DFT results

* ferroelectric LN (R3c): G0W0 from r²SCAN (with r²SCAN's spin-orbit coupling added) theoretical Eg^dir (G0W0+SOC) 5.41 eV, theoretical offset of the smallest direct gap above the band gap in G0W0 with SOC 0.08 eV
* PtOsO4 (Cmmm): GGA-PBEsol theoretical bandgap energy 0.00 eV
* HfAg (P4/nmm): GGA-PBEsol relative temperature coefficient of the electron-phonon resistivity, d(ln ρ)/dT, at 300 K 0.35 % per K
* AgLaSrBr6 (P-6): r²SCAN heat of formation -1.92 eV per atom
* cubic double perovskite CoSr2SbO6, nonmagnetic calculation: r²SCAN+U heat of formation -2.23 eV per atom
* Zr3TiSb2 (P-4m2): r²SCAN minimum over directions of the r2SCAN phonon-limited resistivity ρ at 300 K 24.81 μΩ cm, ρ_max/ρ_min over crystal directions in r2SCAN 2.68, electrical resistivity due to phonon scattering at 77 K, calculated with Ziman's formula and the r2SCAN functional 4.69 μΩ cm, phonon-limited (1/ρ)(dρ/dT) at T = 300 K from r2SCAN 0.367 % per K, r2SCAN Drude scattering time τ at 300 K 14.9 fs, ħω_p (r²SCAN) 3.24 eV
* TiBiSbO6 (P-31c): r²SCAN, of the electrons alone, at long wavelengths refractive index n 2.328, birefringence magnitude 0.070
* NaRbSiO3 (Cmce): HSE theoretical minimum direct energy gap 4.87 eV
* LiSbS2 (R-3m): r²SCAN high-frequency dielectric constant 10.02, lowest Γ-point optical vibrational wavenumber -65 cm^-1, maximum zone-center phonon frequency with LO-TO splitting 340 cm^-1
* ordered Na0.5Li0.5VO3 (C2/c): r²SCAN off-diagonal fraction κOD/κL at 300 K (BTE, r2SCAN) 17 %, r2SCAN Boltzmann-transport lattice thermal conductivity anisotropy (highest/lowest direction) at 300 K 2.19, lowest directional κL at 300 K (r2SCAN, phonon BTE) 1.74 W/(m K), average relative linewidth ⟨Γ/ω⟩ at 300 K from the r2SCAN phonon Boltzmann equation 3.5 %, maximum directional lattice thermal conductivity at 300 K from the Boltzmann transport equation with r2SCAN 3.81 W/(m K), r2SCAN BTE mean free path Λ50 at 50% thermal conductivity accumulation at 300 K 6.4 nm
* ZnIr3Ta3Sb2 (Imm2): HSE heat of formation -0.64 eV per atom
* Li7Si2 (Fm-3m): r²SCAN density 1.25 g cm⁻³, cohesion energy 2.09 eV per atom, DOS(EF) 0.29 per eV per atom [measured: Li7Si2 (Pbam): density = 1.292 g/cm³]
* BeOHF (R3): r²SCAN+rVV10 mean atomic volume 9.4 A^3/atom
* Pd8Ti (I4/mmm): r²SCAN mean atomic volume 14.8 A^3/atom
* Y4CS3 (I4/mmm): phonons alone in r²SCAN, at 300 K electron MFP at 300 K from r²SCAN 6.7 nm
* Ir3NaO9 (P-3m1): r²SCAN net magnetization 0.16 μB/atom